We ran PBEsol ΔSCF on r2SCAN+rVV10 geometries on a Br atom (in BrSi; bonded to Si) of reacted SiBr4 (split into BrSi (on Co) and 3 × Br (on Co)) on bare Co(0001) surface (coverage 1.19 per nm²) (remark: its lab check passed, but had no case like this; other products may be lower) and found that its E_B(Br 3d5/2) (E_F = 0, calibrated to one experimental line) is 69.36 eV.

We ran harmonic transition-state theory on r2SCAN+rVV10//rev-vdW-DF2 on the reaction Ni(dmap)* → Ni* + dmap* on Al-terminated NiAl(100) (dmap: 1-dimethylamino-2-propoxide) (remark: the same calculation in rev-vdW-DF2 missed its lab check on barriers) and found that its log10 k_fwd (s⁻¹) at 200 °C is 5.6, its log10 k_fwd (s⁻¹) at 300 °C is 7.0, its log10 k_fwd (s⁻¹) at 400 °C is 7.9 and its common logarithm of the rate constant of the back reaction in s⁻¹ per site, at 300 °C and unit coverages is 9.6.

We ran r2SCAN on P replacing one Si atom near the interface of the HfSiO4/Si(001) stack after H addition (3.2 Å into the Si from interface 1, the upper (001) face of Si against HfSiO4) (remark: one site in one model; not checked against measurements) and found that its energy gained on trapping H from an interstitial site 7.9 Å deep in the Si with E_F at Si midgap is 0.98 eV and its binding energy with respect to the hydrogen interstitial 7.9 Å deep in the silicon (positive when bound) for a Fermi level at the silicon conduction band edge is 1.33 eV.

We ran ωB97M-V/SMD//B3LYP-D4 on the second intermediate in the aqueous oxidation of the Si-H bond of SiH(GeH3)(OH)-H (a cluster model of SiGe) by peracetic acid (3 further explicit waters, etchant at 1 mol/L, multistep oxidation; at this point: adduct) and found that its Wiberg bond index of the Si–H bond to the leaving group is 0.92, its IAO net charge q(Si) of the central atom is 0.84 e and its q_IAO(leaving H) is -0.16 e.